Calculated properties

amorphous Ta2O5 with 4.7 OH groups/nm², Hf atom (in C6H17HfN2O; bonded to 2 N and O, and to 2 O of the surface) of the adsorbed product of the step O-Hf(NEtMe)3* + H2O → O-Hf(NEtMe)2(OH)* + HNEtMe (earlier: Hf(NEtMe)4 binds at O-H and loses NEtMe as HNEtMe), surface coverage 0.79 nm⁻² by r2SCAN+rVV10 (remark: one small patch, and a learned potential made the glass; the surface is metastable, as it has a lower form; the product may have lower forms) => d_min(Hf–N) 2.00 angstrom, Hf-N bond length (max) 2.03 angstrom, r(Hf-O) 2.06 angstrom, shortest Hf–O bond length to the surface 2.15 angstrom, longest adsorbate–surface Hf–O bond 2.16 angstrom, z coordinate relative to the highest non-hydrogen atom of the slab without adsorbate 0.1 angstrom
OH/H-terminated Si(100)-(2×1) (one of each per dimer, all OH on the same side of the dimer row), Hf atom (in C16H41HfN4; bonded to 4 N, and to O of the surface) of reacted Hf(NEt2)4 (turned into C16H41HfN4 (with H from the slab, on O)), surface coverage 0.42 nm⁻² by r2SCAN+rVV10 (remark: the surface is metastable, as it has a lower form; other products may be lower) => d_min(Hf–N) 2.03 angstrom, Hf-N bond length (max) 2.43 angstrom, interatomic distance of the Hf-O bond (adsorbate to substrate) 2.08 angstrom, z coordinate relative to the highest non-hydrogen atom of the slab without adsorbate 2.2 angstrom
hydroxylated monoclinic HfO2(-111), with 2.3 terminal OH, 2.3 bridging OH and 2.3 H2O per nm², Hf atom (in C12H33HfN4; bonded to 4 N, and to 2 O of the surface) of reacted Hf(NEtMe)4 (turned into C12H33HfN4 (with H from the slab, on Hf and O)), coverage 0.76 per nm² by r2SCAN+rVV10 (remark: other products may be lower) => d_min(Hf–N) 2.09 angstrom, Hf-N bond length (max) 2.46 angstrom, shortest Hf–O bond length to the surface 2.15 angstrom, longest adsorbate–surface Hf–O bond 2.18 angstrom, z coordinate relative to the highest non-hydrogen atom of the slab without adsorbate 1.3 angstrom